Simulation summary

## wurtzite cadmium(II) selenide in P6₃mc, silicon dopant on a selenium site (Si_Se)
DD-RSH-CAM results
distance from the Si atom to its nearest neighbour, Se (charge +4): 2.46 Å
displacement of the Si atom from the lattice site (charge +4): 3.23 Å
distance from the Si atom to its nearest neighbour, Se (charge +2): 2.39 Å
displacement of the Si atom from the lattice site (charge +2): 1.94 Å
distance from the Si atom to its nearest neighbour, Cd (charge 0): 2.58 Å
displacement of the Si atom from the lattice site (charge 0): 0.06 Å